Calculated properties

Within r2SCAN, Bi_{Si} in orthorhombic Si2CN4 (Aea2) is found to have a Bi–N nearest-neighbour bond length for charge +1 of 2.10 Å, a Bi off-site displacement, q = +1 of 0.46 Å, a Bi–N nearest-neighbour bond length for charge 0 of 2.13 Å, a Bi off-site displacement, q = 0 of 0.72 Å, a Bi–N nearest-neighbour bond length for charge -1 of 2.20 Å and a Bi off-site displacement, q = -1 of 0.80 Å. Within DD-RSH-CAM, Bi on Y's site in YAl3N4 (Cm) (an ordered alloy) is found to have a Bi–N nearest-neighbour bond length for charge -1 of 2.29 Å and a Bi off-site displacement, q = -1 of 0.27 Å.